Calculated properties

| Crystal | Case | Method | Remark | Result |
|---|---|---|---|---|
| amorphous InZnO_x (In/Zn = 1/1) | defectless | r2SCAN ΔSCF | such values missed their lab check; a learned potential made the glass | change in the mean binding-energy difference O 1s less In 3d (relative to crystalline In2O3, mean over 4 quenched samples) -0.04 eV; change in the mean binding-energy difference O 1s less In 3d (relative to crystalline In2O3, lowest of 4 quenched samples) -0.14 eV; change in the mean binding-energy difference O 1s less In 3d (relative to crystalline In2O3, highest of 4 quenched samples) 0.04 eV; 1-standard-deviation spread of the change in the mean oxygen 1s minus indium 3d binding energy difference over 4 quenched samples 0.09 eV; change in the mean binding-energy difference O 1s less Zn 2p (relative to crystalline ZnO, mean over 4 quenched samples) -0.52 eV; change in the mean binding-energy difference O 1s less Zn 2p (relative to crystalline ZnO, lowest of 4 quenched samples) -0.57 eV |
| non-crystalline In–Ga–Zn oxide with [In]:[Ga]:[Zn] = 3:1:2 | defect-free, melt-quenched sample 4 | r2SCAN ΔSCF | such values missed their lab check; a learned potential made the glass | shift in mean XPS binding energy difference (O 1s − In 3d), referenced to crystalline In<sub>2</sub>O<sub>3</sub> 0.05 eV; change in the average O 1s − Ga 2p binding energy difference relative to crystalline β-Ga<sub>2</sub>O<sub>3</sub> -0.30 eV; shift in mean XPS binding energy difference (O 1s − Zn 2p), referenced to crystalline ZnO -0.43 eV |
| non-crystalline In–Ga–Zn oxide with [In]:[Ga]:[Zn] = 2:2:1 | defect-free, melt-quenched sample 5 | HSE06 ΔSCF on r2SCAN geometries | such values missed their lab check; a learned potential made the glass | shift in mean XPS binding energy difference (O 1s − In 3d), referenced to crystalline In<sub>2</sub>O<sub>3</sub> -0.02 eV; change in the average O 1s − Ga 2p binding energy difference relative to crystalline β-Ga<sub>2</sub>O<sub>3</sub> -0.29 eV; shift in mean XPS binding energy difference (O 1s − Zn 2p), referenced to crystalline ZnO -0.42 eV |
| non-crystalline In–Ga–Zn oxide with [In]:[Ga]:[Zn] = 10:1:1 | defect-free, melt-quenched sample 4 | LAK ΔSCF on r2SCAN geometries | such values missed their lab check; a learned potential made the glass | shift in mean XPS binding energy difference (O 1s − In 3d), referenced to crystalline In<sub>2</sub>O<sub>3</sub> -0.15 eV; change in the average O 1s − Ga 2p binding energy difference relative to crystalline β-Ga<sub>2</sub>O<sub>3</sub> -0.38 eV; shift in mean XPS binding energy difference (O 1s − Zn 2p), referenced to crystalline ZnO -0.58 eV |
| amorphous-phase In<sub>2</sub>O<sub>3</sub> | defectless | LAK ΔSCF on r2SCAN geometries | such values missed their lab check; a learned potential made the glass | change in the mean binding-energy difference O 1s less In 3d (relative to crystalline In2O3, mean over 4 quenched samples) -0.11 eV; change in the mean binding-energy difference O 1s less In 3d (relative to crystalline In2O3, lowest of 4 quenched samples) -0.14 eV; change in the mean binding-energy difference O 1s less In 3d (relative to crystalline In2O3, highest of 4 quenched samples) -0.10 eV; 1-standard-deviation spread of the change in the mean oxygen 1s minus indium 3d binding energy difference over 4 quenched samples 0.02 eV |
| amorphous InGaZnO4 | defect-free, quenched sample 2 | LAK ΔSCF on r2SCAN geometries | such values missed their lab check; a learned potential made the glass | shift in mean XPS binding energy difference (O 1s − In 3d), referenced to crystalline In<sub>2</sub>O<sub>3</sub> -0.01 eV; change in the average O 1s − Ga 2p binding energy difference relative to crystalline β-Ga<sub>2</sub>O<sub>3</sub> -0.43 eV; shift in mean XPS binding energy difference (O 1s − Zn 2p), referenced to crystalline ZnO -0.51 eV |
| amorphous InGaO_x (In/Ga = 3/1) | defect-free, melt-quenched sample 1 | LAK ΔSCF on r2SCAN geometries | such values missed their lab check; a learned potential made the glass | shift in mean XPS binding energy difference (O 1s − In 3d), referenced to crystalline In<sub>2</sub>O<sub>3</sub> 0.00 eV; change in the average O 1s − Ga 2p binding energy difference relative to crystalline β-Ga<sub>2</sub>O<sub>3</sub> -0.46 eV |
| amorphous In-Zn oxide (In:Zn = 1:5) | defect-free, quenched sample 2 | HSE06 ΔSCF on r2SCAN geometries | such values missed their lab check; a learned potential made the glass | shift in mean XPS binding energy difference (O 1s − In 3d), referenced to crystalline In<sub>2</sub>O<sub>3</sub> -0.16 eV; shift in mean XPS binding energy difference (O 1s − Zn 2p), referenced to crystalline ZnO -0.43 eV |
| non-crystalline In–Ga–Zn oxide with [In]:[Ga]:[Zn] = 4:1:1 | defectless | LAK ΔSCF on r2SCAN geometries | such values missed their lab check; a learned potential made the glass | change in the mean binding-energy difference O 1s less In 3d (relative to crystalline In2O3, highest of 4 quenched samples) 0.14 eV; 1-standard-deviation spread of the change in the mean oxygen 1s minus indium 3d binding energy difference over 4 quenched samples 0.09 eV; change in the mean binding-energy difference O 1s less Zn 2p (relative to crystalline ZnO, mean over 4 quenched samples) -0.53 eV; change in the mean binding-energy difference O 1s less Zn 2p (relative to crystalline ZnO, lowest of 4 quenched samples) -0.70 eV; change in the mean binding-energy difference O 1s less Zn 2p (relative to crystalline ZnO, highest of 4 quenched samples) -0.42 eV; 1-standard-deviation spread of the change in the mean oxygen 1s minus zinc 2p binding energy difference over 4 quenched samples 0.12 eV |
| non-crystalline In–Ga–Zn oxide with [In]:[Ga]:[Zn] = 1:2:1 | defectless | HSE06 ΔSCF on r2SCAN geometries | such values missed their lab check; a learned potential made the glass | change in the mean binding-energy difference O 1s less In 3d (relative to crystalline In2O3, highest of 4 quenched samples) 0.18 eV; 1-standard-deviation spread of the change in the mean oxygen 1s minus indium 3d binding energy difference over 4 quenched samples 0.06 eV; change in the mean binding-energy difference O 1s less Zn 2p (relative to crystalline ZnO, mean over 4 quenched samples) -0.21 eV; change in the mean binding-energy difference O 1s less Zn 2p (relative to crystalline ZnO, lowest of 4 quenched samples) -0.32 eV; change in the mean binding-energy difference O 1s less Zn 2p (relative to crystalline ZnO, highest of 4 quenched samples) -0.13 eV; 1-standard-deviation spread of the change in the mean oxygen 1s minus zinc 2p binding energy difference over 4 quenched samples 0.08 eV |
| amorphous In-Ga oxide (In:Ga = 1:1) | defect-free, quenched sample 1 | LAK ΔSCF on r2SCAN geometries | such values missed their lab check; a learned potential made the glass | shift in mean XPS binding energy difference (O 1s − In 3d), referenced to crystalline In<sub>2</sub>O<sub>3</sub> 0.02 eV; change in the average O 1s − Ga 2p binding energy difference relative to crystalline β-Ga<sub>2</sub>O<sub>3</sub> -0.35 eV |
| non-crystalline In–Ga–Zn oxide with [In]:[Ga]:[Zn] = 2:1:1 | defect-free, melt-quenched sample 7 | r2SCAN ΔSCF | such values missed their lab check; a learned potential made the glass | shift in mean XPS binding energy difference (O 1s − In 3d), referenced to crystalline In<sub>2</sub>O<sub>3</sub> -0.01 eV; change in the average O 1s − Ga 2p binding energy difference relative to crystalline β-Ga<sub>2</sub>O<sub>3</sub> -0.38 eV; shift in mean XPS binding energy difference (O 1s − Zn 2p), referenced to crystalline ZnO -0.42 eV |